DFT results

Cu₂O (Pn3̄m), vacancy–Cl defect pair (V_Cu–Cl_O), charge 0, atom: Cu with 1 O at 1.85 Å and 1 Cl at 2.15 Å, 2.1 Å from the defect; DFT-r2SCAN; ground-state partial charge on copper from Bader analysis: 0.50 e; Cu Bader charge variation ΔQ with respect to the perfect lattice: -0.05 e
monoclinic HfO2 (P21/c), Sc on Hf's site next to interstitial Cu, charge +2, atom: Cu with 4 O at 1.82 to 1.84 Å, 1 Sc at 2.55 Å and 1 Hf at 2.60 Å, part of the defect; DFT-r2SCAN; ground-state partial charge on copper from Bader analysis: 1.14 e
pristine Cu(110), surface Cu atom (bonded to 7 Cu, and to C of the adsorbate; 0.1 Å above the adsorbate-free surface's top heavy atom; Cu-Cu 2.46 to 2.54 Å, Cu-adsorbate C 2.08 Å) beside the adsorbed product of the step CoCp(CO)2 → Co(C5H5)(CO)* + CO*, surface coverage 0.93 nm⁻²; r2SCAN on r2SCAN+rVV10 geometries (remark: the product may have lower forms); initial-state Bader charge of Cu (no core hole): 0.14 e; Bader charge on Cu in the core-hole state, including the charge of the hole: 0.61 e
ZrSi₂ (Cmcm), vacancy-mediated migration of Cu, substitutional on the Zr site, bound to V_Zr, lattice parameters c < a < b; DFT-r2SCAN; Q_Bader(Cu), lowest-energy state: -0.73 e; magnetic moment of Cu in the lowest-energy state: 0 μB; defect relaxation volume in the ground state: -4.6 Å^3; minimum Cu-Si distance in the ground state: 2.26 Å; minimum Cu-Zr distance in the ground state: 2.88 Å